formula & case & theory & remark & result \\
\hline
a-Ga-Zn-O (cation ratio Ga:Zn = 2:1) & Ga atom (bonded to 5 O; 3.95 Å from the defect) at an O vacancy (charge 0; the missing O was bonded to 2 Ga and 1 Zn; nearest metals Ga at 1.5 Å, Ga at 1.6 Å, Zn at 1.6 Å, Zn at 3.7 Å and Ga at 3.8 Å) & r²SCAN & such values missed their lab check; a learned potential made the glass & quadrupole coupling C_Q of ⁷¹Ga -19.8 MHz; field-gradient asymmetry η 0.72 \\
amorphous multicomponent oxide with In, Ga and Zn cations in a mole ratio of 1:3:2 & Ga atom (bonded to 4 O; 3.93 Å from the defect) at an O vacancy holding one H (charge -1; as H on metal; the missing O was bonded to 2 Ga and 1 Zn; nearest metals Ga at 1.5 Å, Ga at 1.6 Å, Zn at 2.0 Å, Ga at 3.5 Å and Zn at 3.5 Å) & HSE06 on r2SCAN geometries & such values missed their lab check; a learned potential made the glass; metals trap two of the electrons, and in HSE06 such forms are almost never as stable as charge +1 & quadrupole coupling C_Q of ⁷¹Ga 21.9 MHz \\
InGaZnO4 in the amorphous phase & Ga atom (bonded to 4 O; 3.59 Å from the defect) at an O vacancy (charge +2; the missing O was bonded to 1 In, 1 Ga and 2 Zn; nearest metals Zn at 2.2 Å, Zn at 2.4 Å, Ga at 2.5 Å, In at 2.6 Å and Ga at 3.5 Å) & r²SCAN & such values missed their lab check; a learned potential made the glass & quadrupole coupling C_Q of ⁷¹Ga 16.6 MHz; field-gradient asymmetry η 0.42 \\
amorphous multicomponent oxide with In, Ga and Zn cations in a mole ratio of 3:2:1 & Ga atom (bonded to 4 O; 3.58 Å from the defect) at an O vacancy holding one H (charge -1; as H on metal; the missing O was bonded to 2 In and 2 Ga; nearest metals Ga at 1.7 Å, Ga at 1.9 Å, In at 2.9 Å, In at 3.4 Å and In at 3.4 Å) & r²SCAN & such values missed their lab check; a learned potential made the glass; it may ionize in a larger cell; metals trap two of the electrons, and in HSE06 such forms are almost never as stable as charge +1; includes a lasting rearrangement of the glass & quadrupole coupling C_Q of ⁷¹Ga 21.6 MHz; field-gradient asymmetry η 0.11 \\
amorphous multicomponent oxide with In, Ga and Zn cations in a mole ratio of 3:1:1 & Ga atom (bonded to 5 O at 1.84 to 2.02 Å), quenched structure 8, no defects & LAK on r2SCAN geometries & such values missed their lab check; a learned potential made the glass & quadrupole coupling C_Q of ⁷¹Ga 12.8 MHz \\
amorphous Ga-Zn oxide (Ga:Zn = 5:1) & Ga atom (bonded to 4 O; 3.30 Å from the defect) at an O vacancy holding one H (charge +1; as H on metal; the missing O was bonded to 2 Ga and 1 Zn; nearest metals Ga at 1.7 Å, Zn at 2.0 Å, Ga at 2.5 Å, Ga at 2.8 Å and Ga at 3.2 Å) & LAK on r2SCAN geometries & such values missed their lab check; a learned potential made the glass & quadrupole coupling C_Q of ⁷¹Ga -6.9 MHz \\
Ga2O3 in the amorphous phase & Ga atom (bonded to 5 O at 1.86 to 2.10 Å), quenched structure 6, no defects & r2SCAN with semicore states & such values missed their lab check; a learned potential made the glass & quadrupole coupling C_Q of ⁷¹Ga -19.4 MHz \\
amorphous In-Ga oxide (In:Ga = 1:2) & Ga atom (bonded to 5 O at 1.87 to 1.98 Å), defect-free, quenched sample 5 & LAK on r2SCAN geometries & such values missed their lab check; a learned potential made the glass & quadrupole coupling C_Q of ⁷¹Ga -16.9 MHz \\
amorphous multicomponent oxide with In, Ga and Zn cations in a mole ratio of 1:4:1 & Ga atom (bonded to 4 O; 3.18 Å from the defect) at an O vacancy (charge 0; the missing O was bonded to 2 Ga and 1 Zn; nearest metals Zn at 1.3 Å, Ga at 1.5 Å, Ga at 2.9 Å, Ga at 3.2 Å and Ga at 3.3 Å) & HSE06 on r2SCAN geometries & such values missed their lab check; a learned potential made the glass & quadrupole coupling C_Q of ⁷¹Ga 11.5 MHz \\
amorphous multicomponent oxide with In, Ga and Zn cations in a mole ratio of 1:3:6 & Ga atom (bonded to 4 O; 3.74 Å from the defect) at an O vacancy holding one H (charge +1; as H on metal; the missing O was bonded to 2 Ga and 2 Zn; nearest metals Zn at 1.8 Å, Ga at 1.9 Å, Ga at 2.4 Å, Zn at 2.4 Å and Ga at 3.5 Å) & LAK on r2SCAN geometries & such values missed their lab check; a learned potential made the glass & quadrupole coupling C_Q of ⁷¹Ga 17.2 MHz \\
a-Ga-Zn-O (cation ratio Ga:Zn = 1:2) & Ga atom (with a share of the trapped electrons; neighbours O at 1.83, 1.89 and 1.96 Å; nearest metal Zn at 2.55 Å; 1.4 Å from the defect) at an O vacancy (charge 0; the missing O was bonded to 1 Ga and 3 Zn; nearest metals Ga at 1.4 Å, Zn at 1.6 Å, Zn at 2.2 Å, Zn at 2.3 Å and Zn at 3.2 Å) & r²SCAN & such values missed their lab check; a learned potential made the glass & quadrupole coupling C_Q of ⁷¹Ga 22.6 MHz; field-gradient asymmetry η 0.75 \\
a-Ga-Zn-O (cation ratio Ga:Zn = 1:1) & Ga atom (bonded to 4 O; 3.79 Å from the defect) at an O vacancy holding two H (charge 0; as two H on metals; the missing O was bonded to 2 Ga and 1 Zn; nearest metals Ga at 1.8 Å, Ga at 2.1 Å, Zn at 2.1 Å, Ga at 3.5 Å and Zn at 3.7 Å) & r²SCAN & such values missed their lab check; a learned potential made the glass & quadrupole coupling C_Q of ⁷¹Ga 21.2 MHz; field-gradient asymmetry η 0.85 \\